With DFT (r2SCAN), we obtain for ZB GaN containing 41.7% erbium (cation basis) (stress-free, Ga₂₈Er₂₀N₄₈ SQS supercell, one configuration) (remark: not checked against measurements) a lattice parameter a of 4.792 Å.
With HSE06 on r2SCAN geometries, we obtain for an O atom (bonded to 3 Ga; 3.90 Å from the defect) at interstitial H (charge +1; as a hydroxyl; nearest metals Ga at 2.5 Å, Zn at 2.6 Å, Ga at 2.8 Å, Ga at 3.4 Å and Zn at 3.5 Å) in a-GaZnO (Ga:Zn = 5:1) (remark: such values missed their lab check; a learned potential made the glass; includes a lasting rearrangement of the glass) a ¹⁷O C_Q of 6.05 MHz.
With hybrid DFT (HSE06), we obtain for a Si atom (bonded to 2 Si at 2.33 to 2.39 Å and 2 Ge at 2.39 to 2.40 Å; 3.1 Å into the Si0.75Ge0.25 from the Si0.75Ge0.25/SiO2 interface at the channel's lower face) in a stack of HfO₂/SiO₂ on Si₀.₇₅Ge₀.₂₅(001) pseudomorphically strained to Si (remark: one small model of the interface; the alloy is an ordered stand-in) a ground-state IAO charge of Si of 0.05 e.
Calculations on the reaction SiH2(g) + H* → SiH3* (insertion in a surface bond) at a surface Ge atom next to Ge on Si(001)-(2×1):H (cell cross-section 2.36 nm² parallel to the surface) with HSE06-D3(BJ)//r2SCAN+rVV10 (remark: not checked against measurements; a structure isn't fully relaxed) yield a product energy referenced to the separated reactants of -3.15 eV.
With r2SCAN + spin-orbit coupling + Boltzmann transport, we obtain for gold (Fm3̄m) a phonon-limited electron mean free path at 295 K, calculated as ρλ divided by the phonon-limited resistivity of 26.1 nm and a current-weighted electron mean free path at 295 K of 27.0 nm.
Calculations on Ge–O bond cleavage in Ge(OH)₂F-OSiH₃ (a cluster model of SiGe oxide) by H₃PO₄ in aqueous solution (1 M etchant, 3 more waters treated explicitly, associative channel) with LC-ωPBE-D3(BJ)/SMD//B3LYP-D4 (remark: this method missed its lab check) yield a ΔG of the reactant complex vs. separated reactants (25 °C) of 16.5 kJ/mol, a first transition-state free energy referenced to the reactants at infinite separation (germanium–oxygen bond formation, 25 °C) of 25.3 kJ/mol, a ΔG for forming the first intermediate, an adduct, from the separate reactants at 25 °C of -0.5 kJ/mol, a relative Gibbs energy of TS2 (hydrogen transfer, 25 °C, separated reactants as zero) of 18.1 kJ/mol, a ΔG(IM2) relative to isolated reactants (adduct, T = 25 °C) of 18.8 kJ/mol and a Gibbs free energy of TS3 (Ge-O bond cleavage) relative to the separated reactants at 25 °C of 48.5 kJ/mol.
Calculations on the reaction Ti-O + H2O → Ti-OH + H-O of one molecule with one Ti-O bond in amorphous SrTiO3 (at one 1.78 Å bond picked as typical, with the attacked Ti bonded to 4 O, and the leaving O to 1 Ti and 3 Sr at angles of 99°, 108° and 133° to the bond) with r2SCAN+rVV10 (remark: barely checked against measurements; a learned potential made the glass; other bonds change too; probably about 0.2 eV too low, to judge by coupled cluster on molecules; the search is unsure in glasses with a metal; the attacked bond doesn't fully break) yield a reaction barrier measured from the free molecule and the empty glass of 0.49 eV.
With optB88-vdW//rev-vdW-DF2, we obtain for breakdown of CCC already adsorbed on Si-terminated CoSi₂(111) into C2* and adsorbed C (remark: not checked against measurements; the surface itself rearranges) a reaction energy with each species adsorbed separately of 0.45 eV.
With ωB97M(2)//PBE0-D3(BJ), we obtain for the gas-phase reaction [ZnHI]2 → 2 ZnHI (remark: not checked against measurements) an enthalpy change of dissociation at 298 K of 61.2 kJ/mol.
With DFT (r2SCAN), we obtain for the nitrogen-selenium pair (Nᵢ–Se_Si) in silicon-I (charge +1, Cs symmetry, local vibrational mode: the highest of 3) a harmonic ¹⁴N → ¹⁵N isotope shift for the defect N atom of -28.5 cm-1.
With rev-vdW-DF2//r2SCAN+rVV10, we obtain for the reaction [C4H7O]* + Ru(tmm)(CO)3 → [C4H7O]Ru(tmm)(CO)2* + CO (Ru(tmm)(CO)3 = tricarbonyl(trimethylenemethane)ruthenium) at a full inhibitor layer of butanal (bound by butanal → C4H7O* + ½ H2; 3.8 per nm²) on bare Ru(0001) (1.57 nm² cell) (remark: not checked against measurements) a ΔE, separated reactants → adsorbed products of -0.01 eV and a reaction energy including product desorption, relative to the separated reactants of 1.41 eV.
With hybrid DFT (HSE06), we obtain for a regular Si-Si bond + O near the SiO₂/Si(001) interface (model 3) (at a depth of 1.6 Å in the Si from interface 1) (remark: one site in one model; the defect moves or rebonds away from this site) a net magnetic moment (spin only) in charge state +2 of 0.00 μ_B, a nearest-neighbor distance of the O atom, to Si, charge state +2 of 1.681 Å and an IAO partial charge on O (charge state +2) of -0.82 e.
With CCSD(T)//PBE0-D3(BJ), we obtain for the gas-phase reaction InHCl2 → InHCl + Cl (remark: not checked against measurements) a BDE at 298 K of 378.6 kJ/mol.
With PBEsol + Landauer transport, we obtain for interstitial C at the Σ11 (113)[1-10] symmetric tilt grain boundary in L12 Al3Sc (0.9 at/nm² of solute) (remark: the same calculation in r2SCAN missed its lab check on pure metals' clean boundaries; may not be converged) an impurity-induced excess boundary resistance (resistance × area) of 0.070 fΩ m², a RA product of 1.79 fΩ m², a mean electron reflection probability of 50.7 % and a Landauer–Büttiker conductance per unit area of 0.2834 ×10¹⁵ S/m².
With r2SCAN ΔSCF on r2SCAN+rVV10 geometries, we obtain for a surface P atom (bonded to 3 In, and to Hf of the adsorbate; 0.3 Å below the adsorbate-free surface's top heavy atom) beside the adsorbed product of the step HfCl4 → HfCl3* + Cl* on pristine InP(110) (surface concentration Γ = 0.68 nm⁻²) (remark: its lab check passed, but had no case like this; the product may have lower forms) a BE(P 2p3/2) relative to E_vac of the surface prior to adsorption (single-line experimental calibration) of 133.63 eV, a P 2p3/2 binding energy shift relative to the substrate peak of 0.31 eV, an initial-state contribution to the substrate-referenced phosphorus 2p3/2 binding-energy shift of 0.02 eV and a screening component of the substrate-referenced phosphorus 2p3/2 binding-energy shift of 0.29 eV.
Calculations on the reaction cyclo[CH(SiCl)CHCHCHCH]* → cyclo[CH(Si)CHCHCHCH]* + Cl* on Ni/Si-terminated NiSi(010) (axes b < a < c) with optB88-vdW//rev-vdW-DF2 (remark: the same calculation in rev-vdW-DF2 missed its lab check; the top lies below the separated reactants or products) yield an ETS − EIS, with the adsorbed reactant as initial state of 0.47 eV.
Calculations on the reaction of Al(C₂H₅)* with H* forming Al* and C₂H₆* on Al/Ir-terminated IrAl(110) with RPBE//rev-vdW-DF2 (remark: this method puts whole depositions too far uphill) yield a reaction energy with each species adsorbed separately of 0.85 eV.
Calculations on (1-ethyl-1,4-cyclohexadiene)(ethylbenzene)ruthenium adsorbed on a full inhibitor layer of aniline (bound by aniline → C6H6N* + ½ H2; 4.5 per nm²), less one molecule per cell, on pristine TiN(100) (cell footprint 1.78 nm²) with transition-state theory on optB88-vdW//r2SCAN+rVV10 (remark: not checked against measurements; its electronic state is in doubt; with estimated vibrations) yield an activation energy for molecular desorption from the Arrhenius equation at 250 °C of 1.00 eV, a log10 of the molecular desorption rate constant in s⁻¹ at 150 °C of 7.2, a log10 of the molecular desorption rate constant in s⁻¹ at 250 °C of 9.5 and a log10 of the molecular desorption rate constant in s⁻¹ at 350 °C of 11.0.
With HSE06 on r2SCAN+rVV10 geometries, we obtain for a parallel bilayer of H-MoTe2 in AbA BcB stacking (sites lettered from the bottom, anions in capitals) (remark: not checked against measurements) a valence band splitting at the K point (top two bands) of 59 meV and an avg. ESP at upper-layer atoms minus avg. ESP at lower-layer atoms of -49.1 mV.
With DFT (r2SCAN), we obtain for B-doped wurtzite Al₀.₇₅Sc₀.₂₅N with B on 8.33% of cation sites ((0001) thin film under +2% biaxial strain, one quasirandom Al₃₂Sc₁₂B₄N₄₈ supercell) (remark: the same calculation in r2SCAN+rVV10 missed its lab check) an optical dielectric constant normal to the c-axis of 4.90 and a high-frequency dielectric constant parallel to the c axis of 5.10.
Calculations on MgNi₆Ge₆ (P6/mmm) (r²SCAN geometry) with HSE06 + Boltzmann transport with a constant mean free path (remark: the same calculation in r2SCAN missed its lab check; so anisotropic that a polycrystal's value can lie far from the mean) yield a 1/(e·abs(mean RH)) at 295 K of 2.31 ×10²² cm⁻³ and a 295 K Hall mobility per nm of MFP of 2.05 cm2/V·s.
Calculations on the reaction PH3* → PH2* + H* on Si-terminated tetragonal MoSi2(112) with r2SCAN+rVV10//rev-vdW-DF2 (remark: the same calculation in rev-vdW-DF2 missed its lab check; the saddle has no imaginary mode on a rigid slab) yield an ETS − EIS, with the adsorbed reactant as initial state of 0.26 eV and a transition-state level on the energy profile, with the gas-phase reactant as zero of -0.49 eV.
Calculations on the gas-phase dissociative ionization e⁻ + SiEtCl → SiCl⁺ + C2H5 + 2 e⁻ with CCSD(T)//ωB97X-D3(BJ) (remark: not checked against measurements) yield a thermochemical threshold at 0 K of 10.26 eV.
With DFT (r2SCAN), we obtain for an O atom (bonded to 1 In, 1 Ga and 1 Zn; to 2 In, 1 Ga and 1 Zn without the defect; 3.13 Å from the defect) at an O vacancy (charge +2; the missing O was bonded to 1 Ga and 2 Zn; nearest metals Ga at 2.0 Å, Zn at 2.1 Å, Zn at 2.7 Å, Ga at 3.1 Å and Ga at 3.1 Å) in amorphous InGaZnO4 (cooled at 3 K/ps) (remark: not checked against measurements; a learned potential made the glass; the structure isn't a minimum in HSE06; includes a lasting rearrangement of the glass; without the cell's charged background, about 0.2 eV higher per unit of positive charge; with the core hole its sign may differ) a ΔEB(O 1s, initial state) with respect to the pristine-film O average of -0.47 eV and a change in the atom's initial-state O 1s binding energy on introducing the defect of -0.45 eV.
Calculations on gaseous [LiH]2 (name: lithium hydride dimer) with binary-encounter-Bethe (BEB) theory on Hartree-Fock orbitals with an ωB97M-V threshold (remark: not checked against measurements) yield a peak electron-impact total ionization cross section (TICS) of 5.62 Å² and an E(σ_max) for electron-impact ionization of 41 eV.
Calculations on interstitial O in amorphous In-Ga-Zn-O with an In:Ga:Zn atomic ratio of 2:1:1 (site forming a peroxide O–O dimer in charge state 0, first O bound to In (2.12 Å) and In (2.22 Å), second to Zn (2.01 Å) and In (2.16 Å)) with DFT (r2SCAN) (remark: a learned potential made the glass; not checked against measurements, and a related check on crystals missed; a single hole may be bound too weakly; one site in one model) yield a (0/−) level's depth below the conduction band minimum of -0.22 eV, a (−/2−) level's depth below the conduction band minimum of 0.51 eV, a (0/−) level relative to the valence band maximum of 1.39 eV and a (−/2−) level relative to the valence band maximum of 0.67 eV.
With RPBE//rev-vdW-DF2, we obtain for the surface reaction HCOOH_ads → CHOH_ads + O_ads on Mo(110) with 10.7 × 10¹⁴ cm⁻² of preadsorbed O (1.12 nm² of surface per periodic cell) (remark: the layer has a lower arrangement that the search missed; the barrier may be far too high, as the path may not begin at the reactant's lowest pose; counts from the reactant's rearranged layer; the top may be too high, as its layer is in a higher form than the reactant's) an ETS − E(separately adsorbed products) of 2.15 eV and a ΔEa,app (covered − clean), with gas-phase reference states of 1.54 eV.
Calculations on the transition state of the gas-phase ligand exchange IrF6 + SiH3N(CH3)2 → Ir(N(CH3)2)F5 + SiH3F (quartet path) with ωB97X-D3(BJ) yield a r_Si–F (forming bond) of 1.66 Å and a MBO(Si···F) for the bond being formed of 0.84.
With hybrid DFT (HSE06), we obtain for nitrogen-vacancy-assisted migration of nitrogen-site arsenic in beta-silicon nitride (path: the lowest for long-range travel along one line, charge +1) (remark: not checked against measurements) a lowest principal component of the activation elastic dipole tensor, transition state minus the orientation average of the ground state (positive if the crystal expands) of -7.1 eV, a second-largest eigenvalue of the migration dipole tensor P_sad − ⟨Pgs⟩, ground state averaged over its orientations, positive sign for dilation of 4.5 eV and a largest principal value of the saddle-point elastic dipole tensor relative to the orientationally averaged ground-state dipole tensor (positive for lattice expansion) of 14.1 eV.
Calculations on a 3-layer stack of BN in Ab Bc Ab stacking (notation starts at the bottom, capitals mark anions, charge added by symmetric dual gating, carriers thermalized at 300 K, structure kept fixed) with rev-vdW-DF2 (remark: not checked against measurements) yield a fraction of free carriers localised on layer 1 from the bottom at a hole concentration of 3×10¹³ cm⁻² of 0.47, a fraction of free carriers localised on layer 2 from the bottom at a hole concentration of 3×10¹³ cm⁻² of 0.07, a fraction of free carriers localised on layer 3 from the bottom at a hole concentration of 3×10¹³ cm⁻² of 0.47, a fraction of free carriers localised on layer 1 from the bottom at a hole concentration of 1×10¹³ cm⁻² of 0.46, a fraction of free carriers localised on layer 2 from the bottom at a hole concentration of 1×10¹³ cm⁻² of 0.07 and a fraction of free carriers localised on layer 3 from the bottom at a hole concentration of 1×10¹³ cm⁻² of 0.46.
With PBE0-D3(BJ)//ωB97X-D3(BJ), we obtain for bond scission in a free Fe(CO)₄(NH₃) molecule to form Fe(CO)₄ and NH₃ (remark: not checked against measurements; the double hybrid and the other functionals disagree; a ground state's spin is unsure) a bond cleavage energy at 0 K of 0.91 eV.
With scalar-relativistic LDA, we obtain for an isolated neutral Nb–Ba atom pair (ΔE = E_pair − ΣE_atom, lowest electronic state identified) (remark: not checked against measurements) an interatomic potential energy U(r) at r = 0.35 Å of 8628.0 eV, an interatomic potential energy U(r) at r = 0.4 Å of 5933.1 eV, an interatomic potential energy U(r) at r = 0.45 Å of 4268.0 eV, an interatomic potential energy U(r) at r = 0.5 Å of 3166.7 eV, an interatomic potential energy U(r) at r = 0.6 Å of 1808.4 eV and an interatomic potential energy U(r) at r = 0.7 Å of 1046.8 eV.